DFT results

HSE06+D3 run on HfS2Br2 in C2/m, sheet, 2 layers finished: valence band maximum below the vacuum level = 6.70 eV
LDA run on Sb6SSe3Te5 in Cm, sheet, 2 layers (remark: doubtful) finished: valence band maximum below the vacuum level = 5.15 eV
PBEsol run on GaAlS₃, neutral antisite Ga on the Al sublattice in a sheet, 20-atom supercell finished: valence band maximum below the vacuum level = 6.68 eV
r²SCAN run on KLaS₂ (potassium lanthanum sulfide) in #166, (112̄0) facet, 6.4 Å thick film finished: valence band maximum below the vacuum level = 4.31 eV
HISS run on KHSe₃(100) slab in #2, 12.6 Å thick film finished: valence band maximum below the vacuum level = 5.53 eV
LDA run on SnZrO₃ in #148, ultrathin sheet, 1-layer finished: valence band maximum below the vacuum level = 5.75 eV
PBEsol+SOC run on HoOH(110) slab in #216, 3.7 Å thick film finished: valence band maximum below the vacuum level = 4.16 eV
r²SCAN run on InTiF₅(010) slab in #44, 4.5 Å thick film finished: valence band maximum below the vacuum level = 7.70 eV
PBEsol+D3 run on Cs₂SnCl₂I₂(100) slab in #139, 11.1 Å thick film finished: valence band maximum below the vacuum level = 4.95 eV
r2SCAN+D3(BJ)-ATM run on KNaTl2O2 in Cm, (010) surface, 5.3 Å film finished: valence band maximum below the vacuum level = 3.43 eV
r2SCAN+rVV10 run on BiRhBr6 in C2, sheet, 2 layers finished: valence band maximum below the vacuum level = 6.56 eV
LDA run on BaMg₂FeH₈(101̄0) slab in #164, 11.7 Å thick film finished: valence band maximum below the vacuum level = 4.09 eV
vdW-DF2 run on InAlPSb(112̄0) slab in #156, 6.4 Å thick film finished: valence band maximum below the vacuum level = 5.17 eV
HSE06 run on K₂CdSbH(010) slab in #11, 9.6 Å thick film finished: valence band maximum below the vacuum level = 3.67 eV
HISS+SOC run on 3R-copper gallium oxide(101̄0) slab, 5.1 Å thick film finished: valence band maximum below the vacuum level = 5.65 eV
SG4 run on LaY₃S₆(010) slab in #11, 7.9 Å thick film finished: valence band maximum below the vacuum level = 5.46 eV
r²SCAN run on MgTeMoO₆, ultrathin sheet finished: valence band maximum below the vacuum level = 8.23 eV
SG4 run on Cd2HgSe2Te in Cm, (010) surface, 8.8 Å film finished: valence band maximum below the vacuum level = 5.31 eV
PBEsol+SOC run on RbNdS₂(112̄0) slab in #166, 4.1 Å thick film finished: valence band maximum below the vacuum level = 3.92 eV
HSE06 run on CaSe₂O₅ (calcium diselenite) in #15, (001) facet, 8.0 Å thick film finished: valence band maximum below the vacuum level = 7.24 eV
HISS+SOC run on Hf₂ZrTiSe₈ in #10, ultrathin sheet, 1-layer finished: valence band maximum below the vacuum level = 6.05 eV
HSE06 run on In₂ZrF₆(010) slab in #12, 15.5 Å thick film finished: valence band maximum below the vacuum level = 7.08 eV
HSE06 run on Na₃Sr₃Sb₂Bi, thin film exposing the (101̄0) face, ~14 Å thick, indexed on the ordered crystal's axes, outermost Sr replaced by Ca finished: valence band maximum below the vacuum level = 3.45 eV
rev-vdW-DF2 run on Cd₅S₂Se₃(112̄0) slab in #160, 6.3 Å thick film finished: valence band maximum below the vacuum level = 5.82 eV
MS0 run on MgHg2Zn2Te5 in R3m, (11-20) surface, 8.9 Å film finished: valence band maximum below the vacuum level = 5.32 eV
r²SCAN run on SrLa₂SnO₆(001) slab in #14, 9.0 Å thick film finished: valence band maximum below the vacuum level = 5.21 eV
HSEsol run on HgZnTe₂(100) slab in #33, 7.7 Å thick film finished: valence band maximum below the vacuum level = 5.61 eV
HISS run on Pb₂O₃ (lead sesquioxide) in #14, (001) facet, 14.4 Å thick film finished: valence band maximum below the vacuum level = 6.54 eV
LDA run on Ca₂MnBr₆, Te-for-Br substitution (next to 2 Ca and 1 Mn) in a sheet, 1/18 substitution finished: valence band maximum below the vacuum level = 6.36 eV
r2SCAN+D3(BJ) run on SrTl2O2 in R-3m, sheet, 3 layers finished: valence band maximum below the vacuum level = 5.15 eV
PBEsol run on Rb₂H₂Te(010) slab in #15, 8.9 Å thick film finished: valence band maximum below the vacuum level = 3.64 eV
LDA run on YWN₃(010) slab in #26, 11.8 Å thick film finished: valence band maximum below the vacuum level = 5.35 eV